First-principles data

Sr3CaF8 in Pm-3m | PET-OMAD-S (machine-learned potential) | CaF2–SrF2 mixing energy (Fm-3m endmembers as reference): 9.718 meV per atom
NaAuS2 in C2/m | r2SCAN | calculated smallest direct gap: 1.408 eV